First-principles data

With revPBE, we obtain for Sr2CaTi2O7 (I4mm) ((100)-plane biaxial strain: +2.25%, cell clamped out of plane) a mh* (harmonic average over directions) of 1.473 m0.
Calculations on In2TeSe (P4/mmm) with rev-vdW-DF2 (remark: doubtful: the k-mesh, or the interpolation on it, may be too coarse) yield a density of states N(E) averaged over approximately EF ± 0.2 eV of 0.506 states/eV per atom and a Fermi velocity averaged over the Fermi surface of 6.760 10⁵ m/s.
With MACE-MPA-0 (machine-learned potential), we obtain for MnSnBi (Fmmm) (remark: without LO-TO splitting) a highest-frequency Γ mode without LO–TO splitting of 164 cm^-1.
Calculations on K4Na2Mn2O7 (P21/c) with PBE+U yield a lattice parameter a of 6.284 Å, a b of 9.243 Å, a unit cell dimension c of 10.51 Å and a β angle of the conventional unit cell of 119.7 °.